Compound & Symmetry & Theory & Remark & Effective mass of electrons [mₑ] \\
\hline
K$_{2}$CdGeS$_{4}$ & I-42m, No. 121 & LDA & doubtful: the result may owe much to the strain of another method's geometry & 0.28 \\
HfH2Se2 & C2/m & PBEsol & doubtful: it relaxed to a cell whose proportions differ from the given one's by over 8% & 0.43 \\